Computed values

As measured, unstrained Bi2Se3 (R-3m) has a band gap of 0.3 eV (298 K). We ran HSE06+D3(BJ) on rhombohedral Bi₂Se₃ (+2.4% uniaxial deformation along [112̄0], cell otherwise fixed) and found that its calculated band gap is 0.57 eV.
When Ba₂Zn₂Sb₂O (P6₃/mmc, hexagonal) is calculated with r²SCAN+D3(BJ)-ATM, the calculated band gap is 0.84 eV.
We ran HSE on MnPb₂ (I4/mcm, tetragonal) (same cell size and shape as MnSn₂) and found that its calculated band gap is 0.00 eV.
We ran r²SCAN on MgZn₃S₂Se₂ (Cmm2, orthorhombic) and found that its calculated band gap is 2.38 eV.
We ran HSE on RbBa2TaO5 (Immm) (+1.6% biaxial strain in the (010) plane) and found that its calculated band gap is 4.62 eV.
When BAl₄N₂As₃ (I4̄m2, tetragonal) is calculated with M06-SX, the calculated band gap is 0.00 eV.
When NbInSn (Cmcm) is calculated with HSE, the calculated band gap is 0.00 eV.
When BaMg2InGa (Fmm2) is calculated with HSE, the calculated band gap is 0.00 eV.
When Ru7Cu (Fm-3m) is calculated with HSE12+SOC, the calculated band gap is 0.00 eV.
When IrCo₂Ga₃ (P4/mmm, tetragonal) is calculated with r²SCAN, the calculated band gap is 0.00 eV.
When MgZnGeSe₂S₂ (C2, monoclinic) is calculated with DD-PBE0, the calculated band gap is 2.89 eV.
When In₃AlP₃As (Pmm2, orthorhombic) (same cell size and shape as Ga₃AlP₃As) is calculated with HSE, the calculated band gap is 1.74 eV.
We ran HSE on Fr₂AsCl₅ (I4mm, tetragonal) (+1.5% biaxial strain parallel to (001)) and found that its calculated band gap is 4.26 eV.
We ran B3PW91 on CsLiWO4 (I-4) and found that its calculated band gap is 6.72 eV.
When SrMgZnAl2 (I-4m2) is calculated with r²SCAN, the calculated band gap is 0.00 eV.
We ran HISS+SOC on In₃Al₂As₂P₃ (Imm2, orthorhombic) and found that its calculated band gap is 1.90 eV.
We ran HISS on CaAuZn₂Si (I4mm, tetragonal) (-3.6% uniaxial strain parallel to [100]) and found that its calculated band gap is 0.00 eV.
We ran HSE on Pb₃S₂Se (Immm, orthorhombic) and found that its calculated band gap is 0.65 eV.
When P₂OS₂ (Cmc2₁, orthorhombic) is calculated with HISS, the calculated band gap is 2.59 eV.
We ran HSE on Be₂CdZnTe₂Se₂ (Pmm2, orthorhombic) and found that its calculated band gap is 2.11 eV.
We ran HSE06+D3(BJ) on AlSbSiS (P3m1) and found that its calculated band gap is 1.20 eV.
We ran revTPSS on Pb₂Ge₃ (C2/m, monoclinic) and found that its calculated band gap is 0.00 eV.
In experiments on unstrained Ga2S3 (Cc), the band gap is 3.4 eV. We ran HSEsol on hexagonal Ga₂S₃ (P6₁, hexagonal) (+1% biaxial strain parallel to (112̄0)) and found that its calculated band gap is 2.79 eV.
We ran GW (G₀W₀@PBEsol) on B2 CoGa (Pm-3m) and found that its calculated band gap is 0.00 eV.
We ran HSE on Hf2W3Mn (R-3m) (on the lattice of Hf2Cr3Mn) and found that its calculated band gap is 0.00 eV.
When TiTaZnC (R3m) is calculated with HSE, the calculated band gap is 0.00 eV.
We ran GW (G₀W₀@PBEsol) on CsRbSn₂Br₆ (R32, rhombohedral) and found that its calculated band gap is 1.61 eV.
When ZnAlAsS (R3m, rhombohedral) is calculated with LDA, the calculated band gap is 1.10 eV.
We ran LDA on Hf₂SSeTe₂ (P3m1, trigonal) and found that its calculated band gap is 0.00 eV.
We ran HSE on Ca₃Zn₃BiP₂H₃ (R3, rhombohedral) and found that its calculated band gap is 1.74 eV.
When Sc₂YAl₂N₅ (R3m, rhombohedral) is calculated with GGA-PBEsol (remark: doubtful: the gap is so narrow that the bands may be crossed or inverted), the calculated band gap is 0.11 eV.
When Pb₂AlTaO₆ (Pmm2, orthorhombic) is calculated with r²SCAN, the calculated band gap is 1.86 eV.